Computed values

Q: What does r2SCAN give for AcReN₂H [P4/mmm, #123]?
A: The shortest Re–H distance is 1.95 Å, the shortest Re–N distance is 2.00 Å and the shortest Ac–N distance is 2.79 Å.

Q: What does r2SCAN give for BaPtUO₆ [P3̄1c, #163]?
A: The shortest Pt–O distance is 2.03 Å, the shortest U–O distance is 2.10 Å and the shortest Ba–O distance is 2.68 Å.